formula, symmetry, theory, average volume per atom [Å3/atom]
rhombohedral LuAgS2, R-3m, revTPSS, 19.0